First-principles data

compound, space group, system, functional, result
cubic ordered Al₀.₇₅Ga₀.₂₅Sb, #215, -, GGA-PBE, theoretical density 4.384 g cm⁻³; average distance from each atom to its closest neighbor 2.697 Å; unit-cell edge length a 6.228 Å; mean nearest-neighbour (NN) distance of aluminum for a coordination number of 4 2.697 Å; mean nearest-neighbour (NN) distance of gallium for a coordination number of 4 2.697 Å
(001)-oriented monoclinic PtPdGeSi surface, #11, 18.2 Å thick, r²SCAN, computed E_g 0.00 eV